According to r2SCAN meta-GGA, Cu2 Ir1 O6 Zn1 in R3 has a cell volume per atom of 10.1 Å³ per atom.
According to r2SCAN meta-GGA, MnRh3Ga4 in P4/mmm has a cell volume per atom of 13.7 Å³ per atom.
According to r2SCAN meta-GGA, Mg2 Na3 O6 Ta1 in C2/m has a cell volume per atom of 10.9 Å³ per atom.
According to r2SCAN+U, RbNaUCl6 in P-31c has a cell volume per atom of 34.5 Å³ per atom.
At the r2SCAN meta-GGA level, Cu1 V1 Zn6 in P4/mmm shows a cell volume per atom of 13.7 Å³ per atom.
At the r2SCAN+rVV10 level, Ba3 N2 Sn2 in P2₁/m shows a cell volume per atom of 28.6 Å³ per atom.
At the r2SCAN meta-GGA level, Ag1 O1 Zr6 in P1̄ shows a cell volume per atom of 20.0 Å³ per atom.
According to r2SCAN+U+rVV10, Cl5 Mo1 S1 Tl2 in I4mm has a cell volume per atom of 25.5 Å³ per atom.